Q: What does PBEsol ΔSCF on r2SCAN+rVV10 geometries give for a surface Ir atom (bonded to 9 Ir, and to N of the adsorbate; 0.2 Å above the adsorbate-free surface's top heavy atom) beside intact adsorbed SiMe3(NMe2) on clean Ir(111) (surface coverage 0.98 nm⁻²) (remark: its lab check passed, but had no case like this)?
A: The core-level Ir 4f7/2 binding energy (from the Fermi level, calibrated to one measured line) is 60.56 eV and the core-level Ir 4f7/2 binding-energy shift (relative to the substrate's own line) is -0.25 eV.